{"formula": "gaseous AlH(OSiMe3)⁺", "case": "singlet, rearranged, cation of: hydrido(trimethylsiloxo)aluminium", "xc": "ωB97X-D3(BJ)", "minimum Al-H distance [Å]": 1.546, "d(Al–O) [Å]": 1.686}